{"compound": "CeFe4B4", "space_group": "P42/n", "method": "r²SCAN", "formation energy [eV per atom]": -0.31}
{"compound": "monoclinic Rh₃Sb₄", "space_group": "C2/m, No. 12", "method": "GGA-PBE", "formation energy [eV per atom]": -0.42}
{"compound": "NaCo2OsO6", "space_group": "Fdd2", "method": "r2SCAN+U", "formation energy [eV per atom]": -1.25}
{"compound": "rhombohedral Ru₂B₉N₉", "space_group": "R3m, No. 160", "method": "r²SCAN", "formation energy [eV per atom]": -1.05}
{"compound": "Cd2AsI2", "space_group": "P21/c", "method": "r2SCAN+rVV10", "formation energy [eV per atom]": -0.46}
{"compound": "hexagonal CrSeI", "space_group": "P6₃mc, No. 186", "method": "r2SCAN+rVV10", "formation energy [eV per atom]": -0.70}
{"compound": "Sr2FeTiO6", "space_group": "P4/mbm", "method": "r²SCAN", "formation energy [eV per atom]": -2.86}
{"compound": "trigonal Sc₅B₄N₃", "space_group": "P3̄m1, No. 164", "method": "GGA-PBE", "formation energy [eV per atom]": -1.36}